Computed values

Compound, Symmetry, Case, Method, Remark, Result
beta-trisilicon tetranitride, P6_3/m, "complex formed by a magnesium-for-silicon substitution and a hafnium-for-silicon substitution, charge -1, C1 but nearly Cs symmetry, local vibrational mode: the highest of 2, mostly of atoms other than the defect's Mg", PBEsol at r2SCAN's lattice, -, harm. freq. 1195 1/cm
(2×1) Si(001) with H termination everywhere else, -, "band of the wag of SiH2 bonded to Cl and Ge (one mode per cell) at the reacting site after the step SiH2Cl2(g) → SiH2Cl* + Cl* (at neighbouring atoms of two dimers in one row (bare Ge and bare Ge)), cell covering 2.4 square nanometres", r2SCAN+rVV10, the product may have lower forms, harm. freq. 808 1/cm; harmonic band position after H → D exchange 603 1/cm
hydroxylated m-HfO2(-111) with 2.3 terminal and 2.3 bridging OH groups per nm², -, "band of the bend of OH bonded to Hf (one mode per cell) at the reacting site before the step O-H* + WF6 → O-WF5* + HF, cell covering 1.3 square nanometres", DFT (PBEsol), such values missed their lab check in r2SCAN+rVV10, harm. freq. 689 1/cm
4H-carborundum, -, "complex formed by a phosphorus-for-silicon substitution and a fluorine-for-carbon substitution, 4H polytype, charge 0, C1 symmetry, local vibrational mode: the only one, mostly of atoms other than the defect's F and P, in a phonon gap", r2SCAN meta-GGA, "its lab check passed, but had no case like this", harm. freq. 710 1/cm; harmonic vibrational frequency with carbon-13 substituted for carbon-12 at a neighbouring site 1.89 Å from the defect's phosphorus atom 691 1/cm